Calculated properties

isolated slab of 10 cation layers cut parallel to the (010) plane of β-Ga2O3 (space group C2/m), indexed on a 12.2 × 3.0 × 5.8 Å cell, with 7 H2O taken up on each face per 69 Å² cell by r²SCAN+rVV10 (remark: not checked against measurements) → energy relative to the bulk β (C2/m) phase and free H2O at 0 K -109.5 meV per cation